First-principles data

When Cs2KBiCl6 (P42/m) is calculated with r²SCAN+rVV10, the formation energy is -1.96 eV per atom. We ran r²SCANh on La2O3 (R-3c) and found that its formation energy is -3.66 eV per atom. As measured, La2O3 (hexagonal, P-3m1) has a formation enthalpy of -428.7 kcal/mol, or -3.718 eV/atom (298.15 K). When the Mn-Fe-Al compound Mn2FeAl (P4mm) is calculated with r2SCAN meta-GGA, the formation energy is -0.14 eV per atom. We ran r²SCAN+U on MnFe2O4 (manganese iron oxide) (I-4) and found that its formation energy is -1.68 eV per atom. Experiment gives MnFe2O4 (spinel, Fd-3m) a formation enthalpy of -293.5 kcal/mol (298 K, galvanic cell EMF). When the Mn-Pt-Zn compound Mn3Pt5Zn2 (P4/m) is calculated with r2SCAN meta-GGA, the formation energy is -0.70 eV per atom. When Ni3Li2TeO8 (C2/m) is calculated with r²SCAN+U, the formation energy is -1.44 eV per atom. When ZrCr2H4 (I41/a) is calculated with r2SCAN meta-GGA, the formation energy is -0.22 eV per atom. We ran r²SCANh on double perovskite MgBa2TeO6 and found that its formation energy is -2.52 eV per atom. When Ca2Y2ZnN4 (calcium yttrium zinc nitride) (I4/mmm) is calculated with r²SCAN+rVV10, the formation energy is -1.39 eV per atom. When K2GeO2F2 (I4/mmm) is calculated with r²SCAN+rVV10, the formation energy is -2.38 eV per atom. We ran r2SCAN meta-GGA on LiAgMnS2 (lithium silver manganese sulfide) (Fdd2) and found that its formation energy is -0.90 eV per atom. When CuMnTe2 (copper manganese telluride) (Pca21) is calculated with r2SCAN meta-GGA, the formation energy is -0.29 eV per atom. We ran r2SCAN meta-GGA on GdInO3 (gadolinium indium oxide) (P63/mmc) and found that its formation energy is -2.77 eV per atom. We ran r2SCAN meta-GGA on SrIn2P2 (strontium indium phosphide) (R-3m) and found that its formation energy is -0.78 eV per atom. When Sr2C7O3Cl2 (Amm2) is calculated with r²SCAN+rVV10, the formation energy is -1.46 eV per atom. We ran r2SCAN meta-GGA on CeOs4B4 (P42/n) and found that its formation energy is -0.47 eV per atom.